YZr2Al6 (space group P6/mmm)
functional: HSE06
theoretical band gap: 0.00 eV

HfZr$_4$S$_3$Se$_7$ (space group P3m1), [11$\bar{2}$0] axis strained uniaxially by +2%
functional: PBEsol0
theoretical band gap: 1.61 eV

V$_2$ZnCu (space group P4mm)
functional: HSE06
theoretical band gap: 0.00 eV

LiSiNO (space group Pmmn)
functional: BLYP
theoretical band gap: 3.69 eV